Simulation summary

We ran r²SCAN on CaLa$_{5}$Zn$_{6}$ (space group Cmmm) and found that its saturation magnetization is 0.034 T and its spin polarisation at the Fermi level is 12 %.
When V$_{5}$Ru (space group Cmmm) is calculated with r²SCAN, the saturation magnetization is 0.044 T and the spin polarisation at the Fermi level is -18 %.
When Ag$_{2}$PO$_{4}$ (space group Fddd) is calculated with r²SCAN, the saturation magnetization is 0.13 T and the spin polarisation at the Fermi level is -82 %.
When CrFe$_{6}$B$_{2}$ (space group Immm) is calculated with r²SCAN, the saturation magnetization is 1.37 T and the spin polarisation at the Fermi level is -24 %.